Computed values

Calculations on the gas-phase ion-pair formation e⁻ + RhCp(CO)(NCMe) → Rh(CO)(NCMe)⁺ + Cp⁻ + e⁻ (NCMe: acetonitrile) with r2SCAN-D4//ωB97X-D3(BJ) (remark: not checked against measurements; a ground state's spin is unsure) yield a thermochemical threshold at 0 K of 8.17 eV.